crystal, symmetry, case, method, remark, result
C, Fd-3m, "Cd on C's site, charge 0, spin 1, about C3v symmetry, nucleus: C with 4 C at 1.52 to 1.54 Å, 3.68 Å from the atom with the most spin, mean of 6 alike", DFT-HSE06, -, A(¹³C) principal value (smallest in magnitude) 2.51 MHz; ¹³C hyperfine tensor eigenvalue with the second-largest absolute value 2.62 MHz; largest-magnitude principal value of the ¹³C hyperfine tensor 4.83 MHz; core polarisation term of the ¹³C isotropic HFCC -0.60 MHz
4H-SiC, -, "Mg substituting for Si adjacent to Mg substituting for Si, 4H polytype, charge 0, spin 2, on the hexagonal site of Si and the quasi-cubic site of Si, about C1 symmetry, nucleus: C with 3 Si at 1.84 to 1.86 Å and 1 Mg at 2.15 Å, 3.47 Å from the atom with the most spin, mean of 3 alike", PBEsol on HSE06 geometries, a state with opposed spins is lower; the ground state is unsure, "A_iso(¹³C) 6.24 MHz; dipolar part of the ¹³C hyperfine interaction, (A∥ − A_iso)/2 8.25 MHz; integrated spin magnetization in the atom's Voronoi volume 0.364 electrons"
bare TiN (100) substrate, -, "Si atom (in SiH3; bonded to 3 H, and to 2 Ti of the surface) of the adsorbed product of the step Si2H6 → SiH3* + SiH3*, coverage 0.86 per nm²", PBEsol ΔSCF on r2SCAN+rVV10 geometries, not checked against measurements; the product may have lower forms, "E_B(Si 2p3/2) + Φ(adsorbate-free surface) − E_B(Si 2p3/2, Si bonded to 3 H and Si in Si2H6 gas) -3.78 eV"
the reaction Ru(acac)3* → Ru(CH3C(O)CHC(CH2)O)(acac)2* + H* on Ru(10-15) precovered with 1.2 acac per nm², -, "1.69 nm² cell, acac: acetylacetonate", harmonic transition-state theory on optB88-vdW//rev-vdW-DF2, "the same calculation in rev-vdW-DF2 missed its lab check on clean surfaces' barriers; may be too fast, as any rise to the separated fragments isn't counted", "log10 of the forward rate constant in s⁻¹ at 200 °C 10.0; log10 of the forward rate constant in s⁻¹ at 300 °C 10.5; log10 of the forward rate constant in s⁻¹ at 400 °C 10.9; log10 of the reactive uptake coefficient at 300 °C, excluding site blocking by the layer 0.0"
NbC, Fm-3m, "Zn substituting for C, rich limits set by the pure elements or spontaneous vacancies, ignoring other compounds", DFT-r2SCAN, not checked against measurements, dissolution energy of Zn from bulk Zn (Nb-rich) 3.31 eV; dissolution energy of Zn from bulk Zn (C-rich) 3.37 eV
a-InGaZnO (In:Ga:Zn = 2:1:1), -, "O atom (neighbours Zn at 1.90 Å (which has 3 O), In at 2.11 Å (6 O), In at 2.16 Å (3 O); 2.75 Å from the defect) at an O vacancy with one H 2.3 Å away (charge -1; as H on metal; the missing O was bonded to 1 In, 1 Ga and 1 Zn; the metals nearest to the vacant site are Ga at 1.6 Å, In at 1.8 Å, Zn at 2.6 Å, Zn at 2.9 Å and Ga at 3.4 Å)", LAK ΔSCF on r2SCAN geometries, "not checked against measurements; a learned potential made the glass; metals trap two of the electrons, and in HSE06 such forms are almost never as stable as charge +1; without the cell's charged background, about 0.2 eV higher per unit of positive charge", core-electron binding energy shift ΔCEBE of O 1s from the O mean in the defect-free film -0.94 eV
one H atom on free-standing graphene with a Stone-Wales defect, -, where it lands, r2SCAN+rVV10, the spin state depends on the k-mesh, magnetic moment from the integrated net spin density 1 μ_B
hexagonal GeO2, -, "B substituting for Ge, net spin 2 μB at charge +1 and 1 μB at charge 0, in a metastable form at charge 0", HISS, "the same atoms are lower as another defect; the carrier changes its orbital on the way; a real capture probably passes through an excited state; from an extrapolated curve; such barriers missed their lab check, and real ones can be far lower", "height of the crossing point above the initial-state minimum in the configuration coordinate diagram, hole capture at q = 0 0.06 eV"
"V-substituted ZnO (P63mc, Zn-site dopant fraction 2.78%, dopant concentration 1.2×10²¹ cm⁻³)", -, "periodic array of neutral dopants, at the undoped r2SCAN lattice, no spin-orbit coupling", HSE06 on r2SCAN geometries, not checked against measurements, "calculated majority-channel V d gap-level centroid, E − E_VBM 0.88 eV; calculated bottom of the majority-spin V d level in the gap, above the valence band edge 0.85 eV; calculated highest energy of the majority-spin V d-like gap state above the top of the valence band 0.90 eV; occupation of the in-gap V d level in the majority-spin channel 100 %; localization on V of the majority-spin V d level in the gap 74 %"
wurtzite AlN, P63mc, "Mg on Al's site next to interstitial H, net spin 0 μB at charge 0 and 1 μB at charge -1, in a metastable form at charge -1", DFT-HSE06, one charge is never the lowest (negative U); one vibration describes it poorly; from an extrapolated curve; such values missed their lab check, "Huang-Rhys parameter for charge state -1, from the relaxed geometry of charge state 0 28"
the reaction SiHCl3* → SiCl3* + H* on Co/Si-terminated CoSi(100) precovered with 1.9 (EtCp) per nm², -, 1.56 nm² cell, rev-vdW-DF2, this method missed its lab check on clean surfaces' barriers; it may split as it lands, activation energy from the adsorbed reactant 0.45 eV
an O vacancy with added F near the interface of amorphous HfO2 on amorphous SiO2, -, 2.7 Å into the amorphous HfO2 from interface 1, DFT-r2SCAN, one site in one model; includes a wider rearrangement of the stack; not checked against measurements, "energy released on binding a free F atom, with the Fermi level at the conduction-band minimum of amorphous HfO2 7.00 eV"
amorphous TiO2 with one added Ir atom, -, "charge +2, Fermi level at mid-gap, mean over cells' lowest sites", DFT-r2SCAN, not checked against measurements; a learned potential made the glass, E_sol (ref. bulk Ir) 1.08 eV; solution energy (atomic Ir reference) -6.02 eV
bare Mo(110), -, "band of the Mo-O stretch of O bonded to C and three Mo (the higher in wavenumber of 2 such; one mode per cell) at the reacting site before the step OMe* → O* + CH3* (earlier: OMe is adsorbed alone), 1.1 nm² cell", DFT-PBEsol, -, mean bond length ⟨r⟩ of the stretching bonds 2.118 angstrom
MgO, -, "Cu substituting for Mg, net spin 1 μB at charge 0 and 0 μB at charge -1", HISS, "from an extrapolated curve; such barriers missed their lab check, and real ones can be far lower", "height of the crossing point above the initial-state minimum in the configuration coordinate diagram, hole capture at q = -1 1.55 eV"
Sc-terminated ScSi(010) with subsurface interstitial F, -, "axes c < a < b, the most weakly bound atom of an adsorbed layer of 10.3 F atoms/nm² (6 per cell), with the others left on the surface, most stable site up to 2.15 Å deep", rev-vdW-DF2, "metastable, as a structure with another adatom moved lies lower", F height above the topmost atoms of the clean surface 0.19 angstrom; distance between F and the closest Sc atom 1.81 angstrom; d(F–F) to the nearest other atom of the adlayer 2.73 angstrom; Bader effective charge of F -0.71 e
O-vacancy defect in an a-Ga-Sn-O film composition of Ga:Sn = 1:1 (atomic), -, "mean over sites, Fermi level at the conduction band minimum, against ½O2", HISS, "a learned potential made the glass; not checked against measurements; some of its traps are shallow in r2SCAN, and may ionise in a larger cell; at some sites another trap is over 1 eV lower", formation energy in charge state 0 3.56 eV
transition state of the gas-phase reaction Ru(C2H5)Cp(CO)2 + SiH3NHSiH3 → Ru(N(SiH3)2)Cp(CO)2 + C2H6, -, "singlet path, step 1 of 2; second reactant: a molecular model of an imide bridge; surface modeled: silicon nitride", ωB97X-D3(BJ), -, H–C distance (bond formed in the reaction) 1.26 angstrom; Mayer bond order of the H–C bond formed in the reaction 0.51
monolayer PtS2 on a polar monolayer of α-In2Se3-type Al2Te3, -, "2×2 on √3×√3 cells, rotated by 30°, the polar layer strained to fit, the polar layer's dipole away from PtS2, which lies on its sixfold side", r2SCAN+rVV10, not checked against measurements, "valence band maximum relative to the vacuum above (at 0.40 of the way from Γ to K in the supercell's folded zone) -6.001 eV; layer 1 character of the valence-band maximum (bottom layer = 1) 100 %; layer 2 character of the valence-band maximum (bottom layer = 1) 0.00 %; CBM vs. the upper vacuum level, at the folded-zone M point of the supercell -4.883 eV; CBM weight on layer 1 from the bottom 80 %; CBM weight on layer 2 from the bottom 20 %"
α-cristobalite SiO2(101) with 4.9 single silanols per nm², -, "reaction O-W(NtBu)2(NMe2)* + H2O2 → O-W(NtBu)2(OOH)* + HNMe2 (co-reactant's ligand exchange; following O-H* + W(NtBu)2(NMe2)2 → O-W(NtBu)2(NMe2)* + HNMe2; the grafted W is bonded to one O of the surface), 1.63 nm² cell", r2SCAN+rVV10, charges from the smooth valence density, AIM charge of the reacting W atom in the transition structure 2.54 e; AIM charge of the reacting N atom in the transition structure -1.23 e
GaN/SiO2 heterostructure formed on the polar surfaces of GaN, -, O atom (bonded to 1 Si at 1.66 Å and 2 Ga at 1.93 to 2.02 Å; 2.9 Å from the defect's centre; 0.6 Å into the amorphous SiO2 from the interface at the Ga face (0001) of GaN) at an N vacancy with added F (charge +2; 1.4 Å into the GaN from the interface at the Ga face (0001) of GaN) in a stack, PBEsol ΔSCF on HSE06 geometries, atoms' shifts narrowly missed their lab check; one small model of the interface, "O 1s CLS vs. the same atom with the defect absent 1.30 eV; O 1s binding-energy shift excluding final-state screening, vs. the same atom with no defect 1.36 eV; O 1s chemical shift due to final-state effects, relative to the same atom in the defect-free system -0.06 eV"
WH2Cl4 + H2 → WH3Cl3 + HCl (gas-phase protonolysis), -, -, r2SCAN-D4 on a saddle from the learned potential OrbMol-v2, not checked against measurements; DFT didn't confirm this saddle, electronic energy change from the separated reactants to the transition structure on the singlet potential energy surface 59.1 kJ mol⁻¹
amorphous Si42C10O64 cell representing H-free SiOC with 9 at.% C, -, "reaction Si-C + HBr → Si-Br + H-C of one molecule with one Si-C bond, at one 1.85 Å bond picked as typical, with the attacked Si bonded to 3 O and 1 C, and the leaving C to 4 Si at angles of 106°, 114° and 122° to the bond", r2SCAN+rVV10, the glass is a bond-switching model, ZPE(pre-reaction complex) − ZPE(free molecule) − ZPE(empty glass) 0.03 eV; zero-point energy correction to the reaction energy (relative to the free gas and the empty glass) 0.16 eV
O vacancy with added H and F near the interface of amorphous HfO2 on amorphous InGaZnO4, -, 0.0 Å into the amorphous HfO2 from interface 1, DFT-r2SCAN, one site in one model; includes a wider rearrangement of the stack; a lower structure may be missing; not checked against measurements, "passivation energy E_pass with H2 and F2 molecules as atom reservoirs, negative for exothermic, at mid-gap E_F of amorphous InGaZnO4 -4.81 eV; passivation energy ΔE_pass with HF as reactant (negative = exothermic), E_F at midgap of amorphous InGaZnO4 -1.99 eV"
single C atom inserted into amorphous Ta4N, -, "in one cell, at the highest saddle of the easiest endless path, with nearby atoms Ta 2.03, Ta 2.04, Ta 2.25, Ta 2.26, Ta 2.28 Å away, without zero-point energy", DFT-r2SCAN, "not checked against measurements; the glass itself settled at a site, which makes this unsure; for H in metallic glasses such barriers are mostly above the measured ones; a learned potential made the glass", diffusion activation energy E_D 2.40 eV
"F-covered monoclinic HfO2(-111), 18.3 F atoms/nm²", -, "reaction Hf* + 4 F* + Ga(NMe2)3(g) → Hf vacancy + HfF3(NMe2)(g) + GaF(NMe2)2(g) at a top Hf atom (originally bonded to 6 F; already out on the surface, 6.3 Å from its lattice site), in a rebuilt form of the surface, 1.31 nm² cell", ωB97M-V//r2SCAN+rVV10, "r2SCAN+rVV10 missed its lab check on which materials etch; the surface has many rebuilt forms, and lower ones may exist; the surface is metastable, as it has a lower form", total reaction energy per atom removed 2.99 eV
crystalline InGaZnO4 (R3m) at a substitutional Tl doping level of 1.4×10²¹/cm³ (Zn-site fraction 11.1%), -, "crystal with Ga and Zn in separate layers, periodic array of neutral dopants, at the undoped r2SCAN lattice, no spin-orbit coupling", LAK on r2SCAN geometries, not checked against measurements, "energy shift of the top of the valence band on doping, with the cores of the host atoms lined up -0.097 eV; spectral weight retained by the valence band edge 92 %; Tl character at the top of the valence band 0.7 %; doping-induced conduction band edge shift (aligned at the host cores) -0.310 eV; spectral weight retained by the conduction band edge 89 %; projection of the CBM state onto Tl 12 %"
Al2SiO5-on-GaN heterostructure with (0001) substrate orientation, -, N atom (bonded to 1 Si at 1.89 Å and 3 Ga at 1.97 to 1.98 Å; bonded to the added Si; 1.6 Å into the GaN from the interface at the Ga face (0001) of GaN) at a Ga dangling bond (backed by three N) with Si in place of the Ga (charge 0; 0.7 Å into the GaN from the interface at the Ga face (0001) of GaN) in a stack, r2SCAN ΔSCF on HSE06 geometries, atoms' shifts narrowly missed their lab check; one small model of the interface, N 1s core-level shift relative to the mean binding energy inside defect-free GaN 0.12 eV
In3AlAs4, P-43m, "interstitial Fe, an ordered alloy", DFT-HSE06, -, "shortest Fe–As bond length, q = +2 2.50 angstrom; shortest Fe–As bond length, q = +1 2.46 angstrom"
amorphous Ga-Zn oxide (Ga:Zn = 5:1), -, "O atom (bonded to 3 Ga; 2.90 Å from the defect) at interstitial H (charge -1; as H on metal; nearest metals Ga at 1.5 Å, Zn at 2.0 Å, Ga at 3.0 Å, Ga at 3.3 Å and Ga at 3.3 Å)", DFT-r2SCAN, such values missed their lab check; a learned potential made the glass; usually not the lowest form at this charge; includes a lasting rearrangement of the glass, NQCC C_Q for ¹⁷O 6.29 MHz; electric-field-gradient (EFG) asymmetry η 0.45
a-InGaZnO4 surface at a coverage of 6.9 OH/nm², -, "band of the O-H stretch of hydrogen-bonded OH bonded to Ga and In (the higher in wavenumber of 2 such; one mode per cell) at the reacting site after the step O-H* + MoO2Cl2 → O-MoO2Cl* + HCl, 1.2 nm² cell", DFT-PBEsol, "such values missed their lab check in r2SCAN+rVV10; one small patch, and a learned potential made the glass; the product may have lower forms", wave number (harmonic) 3163 cm^-1
pristine Ti(0001), -, "surface Ti atom (bonded to 9 Ti, and to O of the adsorbate; level with the adsorbate-free surface's top heavy atom) beside reacted EtOH (split into C2H5O (on Ti) and H (on Ti)), coverage 0.84 per nm²", r2SCAN ΔSCF on r2SCAN+rVV10 geometries, "its lab check passed, but had no case like this; other products may be lower", "Ti 2p3/2 binding energy (referenced to the Fermi level, calibrated to one measured line) 453.79 eV; titanium 2p3/2 core-electron binding energy shift (ΔCEBE) from the same level in the substrate 0.06 eV; initial-state contribution to the Ti 2p3/2 core-level shift relative to the substrate peak 0.17 eV; final-state (screening) contribution to the Ti 2p3/2 binding energy shift from the substrate line -0.11 eV"